Q: What does r2SCAN+U give for NdNiO$_{3}$ (space group Pnma)?
A: The crystal density is 7.47 g/cm^3, the E$_{hull}$ (compound itself excluded from the hull) is -40 meV/atom and the density of states at the Fermi level is 0.02 per eV per atom.